r²SCAN gives a (110)-oriented surface of orthorhombic LiTaNb2N4 (Pnn2) a surface energy of 2.33 J m⁻².

r²SCAN gives the (001) surface of FeZn (P4/mmm) a surface energy of 1.96 J m⁻².

r²SCAN gives a (130)-oriented surface of orthorhombic NbV2S (Cmcm) a surface energy of 1.91 J m⁻².

r²SCAN gives the (11-26) surface of LiMgH3 (R3c) a surface energy of 0.65 J m⁻².

r²SCAN predicts that a (321)-oriented surface of cubic V4MnCo3 (Im-3m) has a surface energy of 2.97 J m⁻².

r²SCAN gives a (011)-oriented surface of orthorhombic Mn2Fe5GaN8 (Cmm2) a surface energy of 1.48 J m⁻².

r²SCAN gives a (11-20)-oriented surface of hexagonal Fe4GeO8 (P6_3mc) a surface energy of 1.12 J m⁻².

r²SCAN+D4 gives a (100)-oriented surface of monoclinic WO2I2 (C2/c) a surface energy of 0.11 J m⁻².

r²SCAN predicts that a (112)-oriented surface of tetragonal TiTa2Co9 (P4/mmm) has a surface energy of 2.74 J m⁻².

PBEsol predicts that a (0001)-oriented surface of hexagonal MgCr2C (P6_3/mmc) has a surface energy of 1.61 J m⁻².

r²SCAN predicts that a (110)-oriented surface of cubic Co6NiPt (Fm-3m) has a surface energy of 2.41 J m⁻².

r²SCAN gives a (001)-oriented surface of orthorhombic NbRe2Rh5 (Pmmn) a surface energy of 2.64 J m⁻².

r²SCAN predicts that a (011)-oriented surface of orthorhombic Cr2GeN (Cmcm) has a surface energy of 1.16 J m⁻².

r²SCAN predicts that a (10-12)-oriented surface of hexagonal Mn3CoGe2 (P-6m2) has a surface energy of 1.12 J m⁻².

r²SCAN+rVV10 gives the (301) surface of KTlHg2Te4 (I-42m) (remark: perhaps lowered by a distortion) a surface energy of 0.18 J m⁻².

r²SCAN predicts that the (001) surface of SrMn2Co2GaAl2As (P4mm) has a surface energy of 0.90 J m⁻².

r²SCAN predicts that the (001) surface of BaLu2S4 (Pnma) has a surface energy of 0.73 J m⁻².

r²SCAN+rVV10 gives a (110)-oriented surface of chalcopyrite AgInS2 (I-42d) a surface energy of 0.56 J m⁻².

r²SCAN predicts that a (211)-oriented surface of tetragonal Zn2SnGeP4 (I-4) has a surface energy of 0.91 J m⁻².

PBEsol predicts that the (103) surface of HfFeGaH (P4/nmm) has a surface energy of 1.82 J m⁻².

r²SCAN predicts that a (100)-oriented surface of cubic V3WFe8Ga4 (Pm-3m) has a surface energy of 2.39 J m⁻².

r²SCAN gives a (113)-oriented surface of tetragonal VPd6Ga (P4/mmm) a surface energy of 1.62 J m⁻².

r²SCAN gives a (10-11)-oriented surface of hexagonal Hf4Ta3 (P6/mmm) a surface energy of 1.95 J m⁻².

r²SCAN+rVV10 gives a (01-18)-oriented surface of rhombohedral PbSnS2 (R-3m) (remark: perhaps lowered by a distortion) a surface energy of 0.32 J m⁻².